We ran DFT (r2SCAN) on V3AuC (Pm-3m, #221) and found that its largest magnetic moment from the spin density integrated over an atomic sphere is 0.98 μ_B.
We ran r2SCAN+U on CeYbSi2O7 (C2, #5) and found that its largest magnetic moment from the spin density integrated over an atomic sphere is 0.76 μ_B.
We ran DFT (r2SCAN) on Mn2Al5 (C2/m) and found that its largest magnetic moment from the spin density integrated over an atomic sphere is 3.10 μ_B.
When MgScVS4 (Imma) is calculated with DFT (r2SCAN), the largest magnetic moment from the spin density integrated over an atomic sphere is 1.74 μ_B and the energy of the most stable non-altermagnetic spin configuration with respect to the most stable altermagnetic one is -2.3 meV per magnetic atom.
We ran r2SCAN+U+rVV10 on TlFeCl5 (P-1) and found that its largest magnetic moment from the spin density integrated over an atomic sphere is 3.88 μ_B.
When CuFeO2 (delafosite, R-3m) is measured, the ordered moment is 4.4 μB (for Fe). When 2H-CuFeO2 (P63/mmc, #194) is calculated with r2SCAN+U, the largest magnetic moment from the spin density integrated over an atomic sphere is 3.99 μ_B and the energy of the most stable non-altermagnetic spin configuration with respect to the most stable altermagnetic one is -4.1 meV per magnetic atom.
We ran r2SCAN+U on NaFeP2O7 (P21/c, #14) and found that its largest magnetic moment from the spin density integrated over an atomic sphere is 4.05 μ_B, its splitting between spin-up and spin-down bands averaged over the top 1 eV of filled states is 0.019 eV, its mean spin splitting ⟨ΔEs⟩ of the empty bands (lowest 1 eV) is 0.002 eV and its energy of the most stable non-altermagnetic spin configuration with respect to the most stable altermagnetic one is 0.3 meV per magnetic atom.
We ran r2SCAN+U+rVV10 on Cu(AsF6)2 (P-1, #2) and found that its largest magnetic moment from the spin density integrated over an atomic sphere is 0.83 μ_B.
When U3Cu3Sn4 (I-43d, #220) is calculated with DFT (r2SCAN), the largest magnetic moment from the spin density integrated over an atomic sphere is 2.39 μ_B, the splitting between spin-up and spin-down bands averaged over the top 1 eV of filled states is 0.025 eV, the mean spin splitting ⟨ΔEs⟩ of the empty bands (lowest 1 eV) is 0.051 eV and the energy of the most stable non-altermagnetic spin configuration with respect to the most stable altermagnetic one is 3.0 meV per magnetic atom.
When Ag2V2O7 (C2/m, #12) is calculated with DFT (r2SCAN), the largest magnetic moment from the spin density integrated over an atomic sphere is 0.35 μ_B.
When NaAg4F7 (P1) is calculated with DFT (r2SCAN), the largest magnetic moment from the spin density integrated over an atomic sphere is 0.47 μ_B.
We ran DFT (r2SCAN) on Co5RhIr6 (Immm, #71) and found that its largest magnetic moment from the spin density integrated over an atomic sphere is 2.14 μ_B.
We ran DFT (r2SCAN) on LaMnGa3 (Pm-3m, #221) and found that its largest magnetic moment from the spin density integrated over an atomic sphere is 2.35 μ_B.
When Ni4PdCu7 (P-1, #2) is calculated with DFT (r2SCAN), the largest magnetic moment from the spin density integrated over an atomic sphere is 0.44 μ_B.
We ran DFT (r2SCAN) on SrCoCuGe2 (I-4m2) and found that its largest magnetic moment from the spin density integrated over an atomic sphere is 1.61 μ_B.
We ran r2SCAN+U on Rb3PbNp2O9 (P-3m1, #164) and found that its largest magnetic moment from the spin density integrated over an atomic sphere is 1.25 μ_B.